Calculated properties

When F replacing one Se atom in isolated 1L puckered GeSe is calculated with HSE06 (remark: a lower bound, as the guest's own compounds aren't counted; not checked against measurements), the formation energy when neutral (Ge-rich, with F from F2 gas) is -1.57 eV and the formation energy when neutral (Se-rich, with F from F2 gas) is -1.21 eV.
We ran r2SCAN on the Ru-decorated Σ19 (331)[1-10] symmetric tilt GB in face-centred cubic Cu (solute in place of Cu, solute density per area 3.59 nm⁻²) and found that its shortest Ru-Ru distance is 2.53 Å, its shortest Ru-Cu distance is 2.62 Å, its Bader charge of the Ru solute is -0.15 e and its expansion normal to the boundary, relative to the clean one is 0.04 Å.
When a Sn atom (in C6H18N3Sn; bonded to 3 N) of reacted Sn(NMe2)4 (split into C6H18N3Sn (on Ge) and C2H6N (on Ge)) on bare Ge(100), with buckled dimers (p(2×2)) (coverage 0.78 per nm²) is calculated with HSE06 ΔSCF on r2SCAN+rVV10 geometries (remark: its lab check passed, but had no case like this; its calibration, in a metal, may not carry over; other products may be lower), the core-level Sn 3d5/2 binding energy (from the vacuum level of the adsorbate-free surface, calibrated to one measured line) is 490.99 eV.
We ran DD-r2SCAN on the F_{i}–Ge_{Si} complex in α-quartz silica (P3221, No. 154) (most stable geometry for each charge state) (remark: the supercell may bias an open shell's anisotropy; not checked against measurements) and found that its lowest principal value of the elastic dipole (positive if it expands the crystal) (charge 0) is -1.2 eV, its middle principal value of the elastic dipole (positive if it expands the crystal) (charge 0) is 0.7 eV and its highest principal value of the elastic dipole (positive if it expands the crystal) (charge 0) is 12.6 eV.
We ran PBEsol on HSE06 geometries on the H_{i}–Ta_{Hf} complex in monoclinic hafnia (charge -1, spin 1/2, about C1 symmetry, nucleus: Hf with 7 O at 2.07 to 2.25 Å, 3.49 Å from the atom with the most spin) (remark: hardly checked against measurements for such a metal; the isotropic part lacks core polarization) and found that its isotropic ¹⁷⁷Hf hyperfine coupling a is 11.4 MHz and its axial ¹⁷⁷Hf hyperfine coupling b (A∥ = a + 2b) is 0.47 MHz.
When the band of the rock of CH3 bonded to C (mixed with the twist of CH2 bonded to C and Ir; the highest in wavenumber of 3 such; 2 modes per cell) at the reacting site after the step ZnEt* → Zn* + Et* (earlier: ZnEt2 dissociates at its bond to Et) on clean Ir(111) (computational cell 1.0 nm² in area) is calculated with r2SCAN+rVV10 (remark: such values missed their lab check in r2SCAN+rVV10; noisy force constants; the product may have lower forms), the harmonic wavenumber of the band's lowest mode is 1218 cm-1 and the harmonic wavenumber of the band's highest mode is 1229 cm-1.
We ran r2SCAN + harmonic transition-state theory on sulfur interstitial migration in niobium trialuminide (I4/mmm, No. 139) (direction of maximum diffusivity, only weakly anisotropic, in 1 bar S2, extrapolated from the dilute limit ignoring compound formation) (remark: not checked against measurements; reaching this path from the most stable site may cost more) and found that its log10 of the permeability in atoms/(m s) (100 °C) is -41.3, its log10 of the permeability in atoms/(m s) (400 °C) is -15.1 and its log10 of the permeability in atoms/(m s) (800 °C) is -2.7.
We ran DD-RSH-CAM on an erbium-for-lead substitution in tetragonal PbTiO3 (P4mm) (remark: this method missed its lab check; 4f levels left out) and found that its transition level above valence band (+1/0) is 2.91 eV and its transition level below conduction band (+1/0) is 0.95 eV.
When Ba in place of Al at the 180° domain wall on (11-20) in wurtzite AlN (the armchair inversion boundary, charge -1, one defect per 107 Å² of wall, wall moving held flat) is calculated with HSE06 on r2SCAN+rVV10 geometries (remark: not checked against measurements; uncorrected for its images' field, which can attract the wall), the barrier for the wall to step through the defect (easier direction) is 2.090 eV, the barrier for the wall to step through the defect (harder direction) is 2.090 eV, the highest overall climb for the wall to pass the defect (easier direction) is 2.487 eV and the highest overall climb for the wall to pass the defect (harder direction) is 2.487 eV.
When an O atom (bonded to 3 Ga; 3.98 Å from the defect) at an O vacancy holding two H (charge 0; as two H on metals; the missing O was bonded to 3 Ga; nearest metals Ga at 1.9 Å, Ga at 2.3 Å, Ga at 2.7 Å, Ga at 3.0 Å and Ga at 3.3 Å) in amorphous In-Ga mixed oxide with a molar In-to-Ga ratio of 1:2 is calculated with HSE06 on r2SCAN geometries (remark: such values missed their lab check; a learned potential made the glass; includes a lasting rearrangement of the glass), the quadrupole coupling C_Q of ¹⁷O is 4.93 MHz.
We ran LAK on r2SCAN geometries on an O atom (bonded to 3 In and 1 Zn; 3.85 Å from the defect) at an O vacancy holding two H (charge +2; as one H on metal and a hydroxyl; the missing O was bonded to 1 In and 3 Zn; nearest metals Zn at 1.7 Å, In at 1.9 Å, Zn at 2.2 Å, Zn at 2.7 Å and In at 3.3 Å) in amorphous In-Zn oxide (In:Zn = 1:2) (remark: such values missed their lab check; a learned potential made the glass) and found that its quadrupole coupling C_Q of ¹⁷O is 1.28 MHz.
We ran RPBE on rescaled r2SCAN geometries on a S_{i} center in tantalum disilicide (P6222, No. 180) (most stable configuration, S chemical potential from H2S (reactant) and H2 (product)) (remark: not checked against measurements) and found that its solution energy (without zero-point energy) is 5.45 eV and its solution energy (with zero-point energy from r2SCAN) is 5.38 eV.
We ran r2SCAN on a Ga atom (bonded to 4 O; 1.74 Å from the defect) at an O vacancy with one H 3.4 Å away (charge +1; as H on metal; the missing O was bonded to 2 Ga and 1 Zn; the metals nearest to the vacant site are Ga at 1.7 Å, Ga at 2.0 Å, Zn at 2.1 Å, Ga at 3.3 Å and Zn at 3.4 Å) in amorphous Ga-Zn mixed oxide with a molar Ga-to-Zn ratio of 2:1 (remark: such values missed their lab check; a learned potential made the glass) and found that its quadrupole coupling C_Q of ⁷¹Ga is -21.3 MHz and its field-gradient asymmetry η is 0.70.
When InSb (F-43m) with Si on 1.56% of the Sb sites (2.3×10²⁰ cm⁻³) (periodic array of neutral dopants, at the undoped r2SCAN+rVV10 lattice, no spin-orbit coupling) is calculated with TASK on r2SCAN geometries (remark: not checked against measurements), the Fermi level below the valence band edge (undoped host with as many holes in rigid bands) is 0.134 eV and the density of states at the Fermi level (undoped host with as many holes in rigid bands) is 2.6e+21 per eV per cm³.
We ran rev-vdW-DF2 on the band of the Si-N stretch of NH2 bonded to Si (2 modes per cell) at the reacting site after the step N-H* + HfCp(NMe2)3 → N-Hf(C5H5)(NMe2)2* + HNMe2 on β-Si3N4(0001) with 6.0 NH2/nm² and 6.0 NH/nm² (computational cell 1.5 nm² in area) (remark: not checked against measurements; the product may have lower forms) and found that its infrared intensity (per cell, field normal to the surface) is 2.1 km/mol.
We ran r2SCAN on a Fe_{Hf} center in hafnon (hafnium silicate) (spin magnetic moments of 5 and 4 μB in charge states -1 and -2, respectively) (remark: such values missed their lab check) and found that its emission width at 0 K (electron capture at charge -1) is 0.54 eV and its emission width at 0 K (hole capture at charge -2) is 0.54 eV.